Calculated properties

PBEsol predicts that wurtzite ZnO with Sc on 12.5% of the cation sites and compensating vacancies on 6.25% of the cation sites (stress-free, one quasi-random Zn39Sc6O48 cell, single domain) (remark: the same calculation in r2SCAN+rVV10 missed its lab check) has a piezoelectric constant d33 of 19.9 pm/V, a piezoelectric constant d31 of -7.9 pm/V, a piezoelectric constant d15 of -10.3 pm/V and a piezoelectric constant d33,f of a clamped film (along c) of 10.39 pm/V. r2SCAN+rVV10 predicts that wurtzite ZnO co-doped with Na (25% of cation sites) and In (25% of cation sites) (zero external stress, random alloy modelled by one Zn24Na12In12O48 SQS, no domain walls) (remark: this method missed its lab check; uncertain, as one strain is very soft; functionals disagree widely) has a piezoelectric constant d33 of 134.5 pm/V. r2SCAN+rVV10 predicts that arsenic-substituted Al0.67Sc0.33N in the wurtzite structure at an anion-site concentration of 8.33% (zero external stress, random alloy modelled by one Al32Sc16N44As4 SQS, no domain walls) (remark: this method missed its lab check) has a piezoelectric constant d33 of 10.3 pm/V, a piezoelectric constant d31 of -4.0 pm/V, a piezoelectric constant d15 of -2.8 pm/V and a piezoelectric constant d33,f of a clamped film (along c) of 6.80 pm/V. PBEsol predicts that polar o-Hf0.5Zr0.5O2 co-doped on the cation sublattice with Ba (3.12%) and Ta (6.25%) (zero stress, single Zr15Hf14Ta2BaO64 SQS, single domain, axis 1 ∥ long axis, axis 3 ∥ P (fluorite reference)) (remark: not checked against measurements) has a piezoelectric constant d33 of -2.5 pm/V, a piezoelectric constant d31 of -3.5 pm/V, a piezoelectric constant d32 of -2.3 pm/V, a piezoelectric constant d15 of -2.5 pm/V, a piezoelectric constant d24 of 10.3 pm/V and a piezoelectric constant d33,f of a clamped film (along c) of -4.36 pm/V. LDA predicts that polar o-HfO2 co-doped on the cation sublattice with Al (12.5%) and Mo (6.25%) (zero stress, single Hf26Al4Mo2O64 SQS, single domain, axis 1 ∥ long axis, axis 3 ∥ P (fluorite reference)) (remark: not checked against measurements; uncertain, as one strain is very soft) has a piezoelectric constant d33 of -3.4 pm/V, a piezoelectric constant d31 of -8.1 pm/V, a piezoelectric constant d32 of -2.7 pm/V, a piezoelectric constant d15 of -8.0 pm/V and a piezoelectric constant d24 of 8.3 pm/V. LDA gives polar orthorhombic (Pca21) ZrO2 with Sr on 3.12% of the cation sites and Nb on 6.25% of the cation sites (stress-free, one quasi-random Zr29Nb2SrO64 cell, single domain, axis 1 the long one and 3 along the polarization as counted from fluorite) (remark: not checked against measurements) a piezoelectric constant d33 of -3.6 pm/V, a piezoelectric constant d31 of -1.2 pm/V, a piezoelectric constant d32 of -2.8 pm/V, a piezoelectric constant d15 of -1.8 pm/V, a piezoelectric constant d24 of 10.1 pm/V and a piezoelectric constant d33,f of a clamped film (along c) of -5.08 pm/V. LDA predicts that polar orthorhombic (Pca21) Hf0.5Zr0.5O2 with Al on 6.25% of the cation sites and P on 6.25% of the cation sites (stress-free, one quasi-random Hf14Zr14Al2P2O64 cell, single domain, axis 1 the long one and 3 along the polarization as counted from fluorite) (remark: not checked against measurements; uncertain, as one strain is very soft; functionals disagree widely) has a piezoelectric constant d33 of -1.1 pm/V. HSE06 predicts that polar o-Hf0.5Zr0.5O2 co-doped on the cation sublattice with La (6.25%) and W (3.12%) (zero stress, single Zr15Hf14La2WO64 SQS, single domain, axis 1 ∥ long axis, axis 3 ∥ P (fluorite reference)) (remark: not checked against measurements) has a piezoelectric constant d33 of -2.5 pm/V, a piezoelectric constant d31 of -14.8 pm/V, a piezoelectric constant d32 of -1.8 pm/V, a piezoelectric constant d15 of -8.9 pm/V, a piezoelectric constant d24 of 3.9 pm/V and a piezoelectric constant d33,f of a clamped film (along c) of -5.36 pm/V. r2SCAN+rVV10 predicts that polar Pca2₁ HfO2 with cation-site Gd and anion-site F fractions of 12.5% and 6.25% respectively (zero stress, single Hf28Gd4O60F4 SQS, single domain, axis 1 ∥ long axis, axis 3 ∥ P (fluorite reference)) (remark: not checked against measurements) has a piezoelectric constant d33 of -2.3 pm/V, a piezoelectric constant d31 of -1.4 pm/V, a piezoelectric constant d32 of -1.6 pm/V, a piezoelectric constant d15 of -1.6 pm/V, a piezoelectric constant d24 of 7.6 pm/V and a piezoelectric constant d33,f of a clamped film (along c) of -3.31 pm/V. HSE06 predicts that wurtzite GaN with Sr on 25% of the cation sites and Si on 25% of the cation sites (stress-free, one quasi-random Ga24Sr12Si12N48 cell, single domain) (remark: the same calculation in r2SCAN+rVV10 missed its lab check; functionals disagree widely) has a piezoelectric constant d33 of 0.7 pm/V and a piezoelectric constant d33,f of a clamped film (along c) of -0.43 pm/V. HSE06 gives wurtzite ZnO co-doped with Li (16.7% of cation sites) and Ga (16.7% of cation sites) (zero external stress, random alloy modelled by one Zn32Li8Ga8O48 SQS, no domain walls) (remark: the same calculation in r2SCAN+rVV10 missed its lab check) a piezoelectric constant d33 of 10.7 pm/V, a piezoelectric constant d31 of -4.8 pm/V, a piezoelectric constant d15 of -9.5 pm/V and a piezoelectric constant d33,f of a clamped film (along c) of 6.36 pm/V. LDA gives polar o-HfO2 co-doped on the cation sublattice with Ba (6.25%) and Nb (12.5%) (zero stress, single Hf26Nb4Ba2O64 SQS, single domain, axis 1 ∥ long axis, axis 3 ∥ P (fluorite reference)) (remark: not checked against measurements) a piezoelectric constant d33 of -1.9 pm/V, a piezoelectric constant d31 of -2.7 pm/V, a piezoelectric constant d32 of -3.5 pm/V, a piezoelectric constant d15 of -2.8 pm/V, a piezoelectric constant d24 of 7.2 pm/V and a piezoelectric constant d33,f of a clamped film (along c) of -4.05 pm/V. LDA predicts that wurtzite GaN with Ca on 12.5% of the cation sites and Ge on 12.5% of the cation sites (stress-free, one quasi-random Ga36Ca6Ge6N48 cell, single domain) (remark: the same calculation in r2SCAN+rVV10 missed its lab check) has a piezoelectric constant d33 of 4.4 pm/V, a piezoelectric constant d31 of -2.1 pm/V, a piezoelectric constant d15 of -4.4 pm/V and a piezoelectric constant d33,f of a clamped film (along c) of 2.98 pm/V. PBEsol gives Pr-substituted polar orthorhombic Hf0.5Zr0.5O2 with Pr on 6.25% of cation sites and 1.56% of the O sites vacant to compensate it (zero stress, single Hf15Zr15Pr2O63 SQS, single domain, axis 1 ∥ long axis, axis 3 ∥ P (fluorite reference)) (remark: not checked against measurements) a piezoelectric constant d33 of -2.8 pm/V, a piezoelectric constant d31 of -2.1 pm/V, a piezoelectric constant d32 of -2.9 pm/V, a piezoelectric constant d15 of -3.3 pm/V, a piezoelectric constant d24 of 8.5 pm/V and a piezoelectric constant d33,f of a clamped film (along c) of -4.40 pm/V. r2SCAN predicts that polar o-ZrO2 co-doped on the cation sublattice with Sc (6.25%) and W (3.12%) (zero stress, single Zr29Sc2WO64 SQS, single domain, axis 1 ∥ long axis, axis 3 ∥ P (fluorite reference)) (remark: not checked against measurements) has a piezoelectric constant d33 of -2.2 pm/V, a piezoelectric constant d31 of -6.2 pm/V, a piezoelectric constant d32 of -2.9 pm/V, a piezoelectric constant d15 of -5.0 pm/V, a piezoelectric constant d24 of 8.2 pm/V and a piezoelectric constant d33,f of a clamped film (along c) of -4.64 pm/V. r2SCAN+rVV10 predicts that polar orthorhombic (Pca21) HfO2 with Ca on 6.25% of the cation sites and Nb on 12.5% of the cation sites (stress-free, one quasi-random Hf26Nb4Ca2O64 cell, single domain, axis 1 the long one and 3 along the polarization as counted from fluorite) (remark: not checked against measurements; linear only in small strains) has a piezoelectric constant d33 of -2.2 pm/V, a piezoelectric constant d31 of -3.0 pm/V, a piezoelectric constant d32 of -2.0 pm/V, a piezoelectric constant d15 of -1.0 pm/V, a piezoelectric constant d24 of 16.6 pm/V and a piezoelectric constant d33,f of a clamped film (along c) of -3.83 pm/V. r2SCAN+rVV10 gives polar orthorhombic (Pca21) ZrO2 with Y on 6.25% of the cation sites and Mo on 3.12% of the cation sites (stress-free, one quasi-random Zr29Y2MoO64 cell, single domain, axis 1 the long one and 3 along the polarization as counted from fluorite) (remark: not checked against measurements) a piezoelectric constant d33 of -3.0 pm/V, a piezoelectric constant d31 of -4.3 pm/V, a piezoelectric constant d32 of -3.4 pm/V, a piezoelectric constant d15 of -3.5 pm/V, a piezoelectric constant d24 of 9.2 pm/V and a piezoelectric constant d33,f of a clamped film (along c) of -5.27 pm/V. r2SCAN gives wurtzite ZnS with Mg on 41.7% of the cation sites (stress-free, one quasi-random Zn28Mg20S48 cell, single domain) (remark: not checked against measurements) a piezoelectric constant d33 of 5.0 pm/V, a piezoelectric constant d31 of -2.6 pm/V, a piezoelectric constant d15 of -6.5 pm/V and a piezoelectric constant d33,f of a clamped film (along c) of 3.04 pm/V.